potassium hexabromotellurate(IV) (space group Fm-3m) (at 2 GPa) was studied in r²SCAN, where its calculated lowest direct band-gap energy E_dir equals 2.270 eV.

CoZrNb2O8 (space group P2) was studied in PBE+U, where its highest spin magnetic moment among all atomic sites equals 2.740 μB.